First-principles data

DFT (r2SCAN) gives Ti on Ga's site in alpha-Ga2O3 in R-3c (charge +1) a Ti-O bond length (3 nearest O atoms) of 1.89 Å, a Ti–O bond-stretching force constant (3 nearest O neighbours) of 9.9 eV/Å², a Ti–O distance (4th to 6th nearest O atoms) of 2.07 Å and a k_stretch(Ti–O) for the 4th–6th nearest O of 2.3 eV/Å².